We ran PBEsol on Ba3Hf2O9Zr (space group P4/mmm) ((001) biaxial strain, ε = +0.5%) and found that its strain energy is 0.718 meV atom⁻¹ and its average in-plane stress (tensile positive) is 1.876 GPa.
We ran PBE on ordered HgS0.5Se0.5 (space group P3m1) ((0001) biaxial strain, ε = -1%) and found that its strain energy is 1.466 meV atom⁻¹ and its average in-plane stress (tensile positive) is -0.805 GPa.
We ran Vashishta (force field) on zinc blende InP (+1.2% shear deformation between [110] and [001]) and found that its strain energy is 0.421 meV atom⁻¹ and its shear stress is 0.443 GPa.
We ran rev-vdW-DF2 on ordered Hf0.25Zr0.5Ti0.25O2 (space group C222) (+3% shear deformation between [010] and [100]) and found that its strain energy is 0.903 meV atom⁻¹ and its shear stress is 0.780 GPa.
We ran PBEsol on ordered MgCuSi0.5Ge0.5O4 (space group Imm2) ((100) in-plane biaxial strain of +3.6%, no out-of-plane cell relaxation) (remark: doubtful) and found that its strain energy is 29.80 meV atom⁻¹.
When alpha-PbO2-type O2Ti (uniaxially strained by -1% along [001]) is calculated with rigid-ion Morse (force field), the strain energy is 1.057 meV atom⁻¹ and the uniaxial stress σ (positive in tension) is -3.260 GPa.
We ran PET-OMat-S (machine-learned potential) on FeGeO3 (space group C2/c) ((001) biaxial strain, ε = +1.5%) (remark: doubtful: it relaxed to a cell whose proportions differ from the given one's by over 8%) and found that its strain energy is 2.190 meV atom⁻¹ and its average in-plane stress (tensile positive) is 1.848 GPa.
We ran MACE-MPA-0 (machine-learned potential) on W3MoO12 (space group Pmm2) (-0.8% biaxial strain in the (001) plane) and found that its strain energy is 2.431 meV atom⁻¹ and its average in-plane stress (tensile positive) is -3.345 GPa.
We ran LDA on Bi3Se4 (space group R-3m) (-0.8% uniaxial strain along [1-100]) (remark: doubtful) and found that its strain energy is -0.085 meV atom⁻¹.
When 8H-CSi (+1.5% uniaxial deformation along [11-20], cell otherwise fixed) is calculated with GFN1-xTB (tight binding), the strain energy is 3.099 meV atom⁻¹ and the uniaxial stress σ (positive in tension) is 5.803 GPa.
When LaPt5 (space group P6/mmm) (uniaxially strained by +1.6% along [1-100]) is calculated with optB88-vdW, the strain energy is 2.682 meV atom⁻¹ and the uniaxial stress σ (positive in tension) is 2.709 GPa.
We ran PET-OMat-S (machine-learned potential) on MgNiO2 (space group C2/m) (+1.5% biaxial strain in the (001) plane) and found that its strain energy is 4.283 meV atom⁻¹ and its average in-plane stress (tensile positive) is 4.705 GPa.
We ran MACE-MPA-0 (machine-learned potential) on H4V2Zr (space group I4_1/a) ((110) biaxial strain, ε = +3.6%) and found that its strain energy is 17.48 meV atom⁻¹ and its average in-plane stress (tensile positive) is 8.815 GPa.
When ordered Ge0.5Si2.5N4 (space group Pm) ((001) biaxial strain, ε = -1%) is calculated with PBEsol, the strain energy is 3.012 meV atom⁻¹ and the average in-plane stress (tensile positive) is -4.453 GPa.
We ran RPBE on AuRb (space group Pm-3m) ((001) biaxial strain, ε = +0.75%) and found that its strain energy is 0.249 meV atom⁻¹ and its average in-plane stress (tensile positive) is 0.151 GPa.
When AuInMg2 (space group Pmm2) ((010) biaxial strain, ε = -1%) is calculated with PET-OMat-S (machine-learned potential), the strain energy is 1.096 meV atom⁻¹ and the average in-plane stress (tensile positive) is -0.808 GPa.